Simulation summary

La$_{2}$Al$_{3}$Si (space group Pmm2)
functional: r2SCAN
unscreened Drude plasma energy: 3.15 eV
smallest principal value of unscreened ħω_p: 2.76 eV
position of the lowest plasmon resonance: 13.13 eV
localized surface plasmon resonance quality factor −ε$_{1}$/ε$_{2}$ at 633 nm: 0.06
absorptance averaged over the solar spectrum in the opaque limit: 48 %
visible light transmittance of a 10 nm film: 30 %

VAu5 (space group Cmmm)
functional: r2SCAN
d ln M/d ln V: 0.49
bulk modulus under hydrostatic loading: 146 GPa

ZrRu$_{4}$Si$_{2}$ (space group Pnma)
functional: HSE06
computed electronic band gap: 0.06 eV

ThIr3B2 (space group P6/mmm)
functional: r2SCAN
rigidity modulus: 137 GPa
elastic modulus (E): 350 GPa
negative ratio of transverse to axial strain: 0.28
crystal density: 16.5 g/cm^3
bulk modulus under hydrostatic loading: 268 GPa
universal anisotropy index A^U: 0.33

BaIn2Al (space group Cmcm)
functional: r2SCAN
CIE L*: 82
CIELAB red-green coordinate a*: 0.00
colour coordinate b*: -2
chroma in the CIE L*a*b* colour space: 2

In$_{2}$VBr$_{5}$ (space group Fmm2)
functional: r2SCAN+U+rVV10
E$_{form}$: -0.81 eV atom⁻¹

Zr$_{3}$NbMn$_{8}$ (space group Cm)
functional: r2SCAN
V$_{zz}$(Nb): -3.58 ×10²¹ V/m²
Nb quadrupolar asymmetry parameter η$_{Q}$: 0.62
magnitude of e²qQ/h at the Nb site: 27.7 MHz
Nb NQR frequency ν$_{NQR}$ (highest line): 4.46 MHz

ZrNbSi (space group Pnma)
functional: r2SCAN
Fermi-level DOS projected onto Zr 4d orbitals (per eV per Zr atom): 0.66
Fermi-level DOS projected onto Nb 4d orbitals (per eV per Nb atom): 0.74
Fermi-level DOS projected onto Si 3p orbitals (per eV per Si atom): 0.16